Task: estimate the GAM result for a neutral Ni-on-Sb antisite (4-fold site) in La2IrNi4Sb3 (P-4m2) (30-atom cell, from the pure elements) (remark: doubtful: it includes the strain energy of another functional's geometry).
Answer: E_f 1.61 eV

Task: estimate the PBEsol result for Se substituting for S in BeAg2GeS4 (I-4) (3.12% Se).
Answer: theoretical width of the largest electronic gap close to E_F 1.307 eV and theoretical E_LUMO − E_HOMO 1.307 eV

Q: What does r²SCAN give for the neutral point defect Rh_La (9-fold site) in lanthanum rhodium germanide La8RhGe5 (I-4) (28-atom supercell)?
A: The mean radial displacement of the defect's first coordination shell (positive outward) is -0.121 Å and the displacement d_max of the most displaced host atom is 0.805 Å.

Q: What does HSE06 give for the barium magnesium lead germanide Ba4Mg4Pb3Ge (I4mm)?
A: The formation energy from the elements is -0.60 eV per atom.

Task: estimate the HSE03+SOC result for the (110) surface of intermetallic AuAl (I4/mcm) (12.3 Å slab) (remark: doubtful: it includes the strain energy of another functional's geometry).
Answer: surface formation energy 0.76 J m-2

Task: estimate the rVV10 result for a sheet of MnCoTe2 (P-4m2) (3 layers) (remark: doubtful: the cells may be in different spin or electronic states, so their differences needn't come from the stated change).
Answer: vacuum work function 4.48 eV

Q: What does rVV10 give for Sn2Ge4Te7 (R-3m)?
A: The DOS within ~0.4 eV of E_F is 0.477 states/eV per atom.

Task: estimate the PET-OMat-S (machine-learned potential) result for the point defect As_Si (8-fold site) in uranium iron silicide UFe5Si3 (P4/mmm) (substitution level 1/12).
Answer: substitution energy E_sub 0.87 eV

Q: What does PET-OMat-S (machine-learned potential) give for the point defect Ni_Co (site 3 of 3) in intermetallic Ti2Co3Sn2 (R3m) (substitution level 1/12)?
A: The substitution energy E_sub is 0.00 eV.

Q: What does PBEsol give for the platinum palladium nickel silicide PtPdNi2Si2 (P4mm)?
A: The DOS within ~0.4 eV of E_F is 0.193 states/eV per atom, the polycrystalline shear modulus in the Voigt-Reuss-Hill approximation is 77.12 GPa, the Young's modulus (Voigt–Reuss–Hill average) is 207.4 GPa, the elastic stiffness c11 is 281.8 GPa, the elastic stiffness c12 is 194.8 GPa and the elastic stiffness c13 is 167.6 GPa.

Task: estimate the r²SCAN result for the point defect Cl_S in Sc2GeS (R-3m) (substitution level 1/7).
Answer: substitution energy E_sub 0.81 eV

Q: What does r²SCAN give for the point defect B_N (site 2 of 3) in Ti3VCN3 (R3m) (substitution level 1/12)?
A: The substitution energy E_sub is 2.04 eV.

Q: What does PBEsol give for Ag2Ga2S3O (C2)?
A: The mean atomic volume is 18.7 Å^3/atom.

Task: estimate the r2SCAN+rVV10 result for 1T-TiSe2.
Answer: DOS within ~0.4 eV of E_F 0.289 states/eV per atom

Task: estimate the HSE06 result for the (11-20) surface of strontium indium aluminum germanide SrInAlGe2 (P3m1) (4.4 Å slab).
Answer: theoretical lowest direct bandgap 0.879 eV

Task: estimate the MS0 result for intermetallic Mg2InBi (P4/mmm).
Answer: DOS within ~0.4 eV of E_F 0.383 states/eV per atom